First-principles data

* tantalum tungsten boride TaWB (P4/mbm): PBEsol (remark: without LO-TO splitting) highest-frequency Γ mode without LO–TO splitting 583 cm-1
* ordered Rb1.5K0.5CdPb (Pm): r2SCAN (remark: without LO-TO splitting) highest-frequency Γ mode without LO–TO splitting 162 cm-1
* Pd-In compound Pd7In (I4/mmm): GFN1-xTB (tight binding) (remark: without LO-TO splitting) highest-frequency Γ mode without LO–TO splitting 185 cm-1
* titanium niobium chromium carbide Ti2NbCrC3 (Cm): PET-OMat-S (machine-learned potential) (remark: without LO-TO splitting) highest-frequency Γ mode without LO–TO splitting 732 cm-1
* Lu5BiS4 (Immm): PET-OMAD-S (machine-learned potential) (remark: without LO-TO splitting) highest-frequency Γ mode without LO–TO splitting 284 cm-1
* U-Au compound UAu2 (P6/mmm): LDA (remark: not the ground state; without LO-TO splitting) highest-frequency Γ mode without LO–TO splitting 151 cm-1
* C2H3P (Cmc2_1), under 1.5 GPa: rVV10 (remark: without LO-TO splitting) highest-frequency Γ mode without LO–TO splitting 2952 cm-1
* Sr-Ga compound SrGa2 (P6/mmm), +4.5% strain applied along the [1-100] axis: PBEsol+D3(BJ) (remark: without LO-TO splitting) highest-frequency Γ mode without LO–TO splitting 228 cm-1
* Li-Mg-Ag-Au compound LiMgAg2Au3 (C2): PBEsol (remark: without LO-TO splitting) highest-frequency Γ mode without LO–TO splitting 300 cm-1
* NiAu6 (R-3m): EAM (force field) (remark: without LO-TO splitting) highest-frequency Γ mode without LO–TO splitting 139 cm-1
* Cr-Au compound Cr5Au3 (P4/mmm): MACE-MPA-0 (machine-learned potential) (remark: without LO-TO splitting) highest-frequency Γ mode without LO–TO splitting 178 cm-1
* V2Mn4GeSi (P4/mmm): HSE06 (remark: without LO-TO splitting) highest-frequency Γ mode without LO–TO splitting 386 cm-1
* rubidium lithium zirconium selenide Rb2Li2ZrSe4 (C222): r2SCAN (remark: without LO-TO splitting) highest-frequency Γ mode without LO–TO splitting 417 cm-1
* iron selenide Fe3Se (Cmcm): MACE-MPA-0 (machine-learned potential) (remark: without LO-TO splitting) highest-frequency Γ mode without LO–TO splitting 194 cm-1
* Ir-Fe compound Ir7Fe2 (P-31m): PET-OMat-S (machine-learned potential) (remark: not the ground state; without LO-TO splitting) highest-frequency Γ mode without LO–TO splitting 235 cm-1
* ZnAlNSe (R3m): PBEsol+U (remark: without LO-TO splitting) highest-frequency Γ mode without LO–TO splitting 530 cm-1
* C8H5ClN4 (P-1): r2SCAN+D3(BJ) (remark: without LO-TO splitting) highest-frequency Γ mode without LO–TO splitting 3209 cm-1
* silver tin antimonide AgSnSb (P3m1): PET-OMAD-S (machine-learned potential) (remark: without LO-TO splitting) highest-frequency Γ mode without LO–TO splitting 126 cm-1
* Sn3SiC (Ima2): PET-OMAD-S (machine-learned potential) (remark: without LO-TO splitting) highest-frequency Γ mode without LO–TO splitting 856 cm-1
* zirconium iron palladium phosphide Zr4FePdP2 (Pm): PET-OMat-S (machine-learned potential) (remark: without LO-TO splitting) highest-frequency Γ mode without LO–TO splitting 334 cm-1
* Sr-Ag-Tl compound Sr2AgTl (P2_1/m): PBEsol (remark: without LO-TO splitting) highest-frequency Γ mode without LO–TO splitting 120 cm-1
* B3AlP3As (Pmm2): GFN1-xTB (tight binding) (remark: without LO-TO splitting) highest-frequency Γ mode without LO–TO splitting 710 cm-1
* Fe-Co-Ni compound FeCo3Ni4 (Immm): PET-OMat-S (machine-learned potential) (remark: without LO-TO splitting) highest-frequency Γ mode without LO–TO splitting 271 cm-1
* C10H8ClN3 (P-1): SevenNet-l3i5+D3(BJ) (machine-learned potential) (remark: without LO-TO splitting) highest-frequency Γ mode without LO–TO splitting 3134 cm-1